Simulation summary

## K2CuAs (Cmcm)
r2SCAN+rVV10 results
crystallographic density D_x: 3.32 g/cm^3
formation energy with respect to competing phases: -27 meV per atom
E_coh: 2.70 eV atom⁻¹

## nickel(III) oxyhydroxide (Cm)
r2SCAN+U+rVV10 results
bulk modulus B_0: 115 GPa

## CrTiO4 (Cmmm)
r2SCAN meta-GGA results
E_f: -2.72 eV atom⁻¹

## KCrF₆ (R-3), bands: r2scan
r2SCAN meta-GGA results
energy width W of the d bands nearest the Fermi level: 0.25 eV
t_max (frontier d bands): 0.034 eV
on-site energy spread within the frontier d manifold: 0.03 eV

## K₂B₂S₇ (C2/c)
r2SCAN meta-GGA results
modulus of rigidity (G): 11 GPa
modulus of elasticity in tension: 27 GPa

## PdIn₂ (Fm-3m)
r2SCAN meta-GGA results
crystallographic density D_x: 8.53 g/cm^3
formation energy with respect to competing phases: 9 meV per atom
E_coh: 3.44 eV atom⁻¹
density of states at the Fermi energy: 0.37 per eV per atom

## FeCo₂ (P4/mmm)
r2SCAN meta-GGA results
modulus of rigidity (G): 113 GPa
modulus of elasticity in tension: 286 GPa

## CuZn₂AlSe₄ (I-42m)
derived from DFT (r2SCAN) results
E_g (r2SCAN starting point of G0W0): 1.47 eV